Computed values

The band of the symmetric C-H stretch of CH3 bonded to C (2 modes per cell) at the reacting site after the step O-SiMe3* + AlMe2(OiPr) → O-AlMe(OiPr)* + SiMe4 (earlier: SiMe3(NMe2) binds at O-H and loses NMe2 as HNMe2) on OH-terminated α-cristobalite SiO<sub>2</sub>(101) with 4.9 single Si-OH groups per nm² (slab model with a cell area of 1.6 nm²) was studied in rev-vdW-DF2 (remark: such values missed their lab check in r2SCAN+rVV10; the product may have lower forms), where its intensity-weighted band centre (harmonic) equals 2937 cm⁻¹.
Within rev-vdW-DF2, the band of the Ge-H stretch of GeH bonded to three Ge (one mode per cell) at the reacting site before the step S-H* + MoO2Cl2 → S-MoO2Cl* + HCl on germanium (100)-(2×1) surface with one SH group and one hydrogen atom per dimer and the groups lined up on one side of the row (slab model with a cell area of 1.3 nm²) is found to have a harmonic vibrational frequency of 1959 cm⁻¹.
The band of the symmetric C-H stretch of CH3 bonded to N (the higher in wavenumber of 2 such; one mode per cell) at the reacting site after the step N-H* + Hf(NMe2)4 → N-Hf(NMe2)3* + HNMe2 on a-Si<sub>3</sub>N<sub>4</sub> with NH<sub>2</sub> and NH surface densities of 4.3 and 4.3 nm⁻² (slab model with a cell area of 1.2 nm²) was studied in r2SCAN+rVV10 (remark: such values missed their lab check in r2SCAN+rVV10; one small patch, and a learned potential made the glass; the product may have lower forms), where its harmonic vibrational frequency equals 2968 cm⁻¹, its anharmonic frequency (Morse estimate) equals 2834 cm⁻¹ and its ω<sub>harm</sub> (D in place of H) equals 2136 cm⁻¹.
The band of the antisymmetric deformation of CH3 bonded to N (mixed with the umbrella of CH3 bonded to N; 8 modes per cell) at the reacting site after the step SiMe2(NMe2)2 → SiMe2(NMe2)* + NMe2* on clean (0001) face of α-phase Al<sub>2</sub>O<sub>3</sub> (slab model with a cell area of 1.4 nm²) was studied in r2SCAN+rVV10 (remark: such values missed their lab check in r2SCAN+rVV10; other bonds also changed, which the equation doesn't show; the product may have lower forms), where its intensity-weighted band centre (harmonic) equals 1488 cm⁻¹ and its ω<sub>harm</sub> (D in place of H) equals 1073 cm⁻¹.
Within r2SCAN+rVV10, the band of the symmetric Hf-O stretch of OH bonded to two Hf (mixed with the antisymmetric Hf-O stretch of O bonded to four Hf; one mode per cell) at the reacting site after the step O-HfCl3* + H2O → O-HfCl2(OH)* + HCl (earlier: HfCl4 binds at O-H and loses Cl as HCl) on hydroxylated m-HfO<sub>2</sub>(-111) surface (OH coverage: 2.3 nm⁻² terminal, 2.3 nm⁻² bridging) (slab model with a cell area of 1.3 nm²) (remark: such values missed their lab check in r2SCAN+rVV10; the product may have lower forms; less sure, as it couples to atoms that were held) is found to have a harmonic vibrational frequency of 511 cm⁻¹ and an ω<sub>harm</sub> (D in place of H) of 500 cm⁻¹.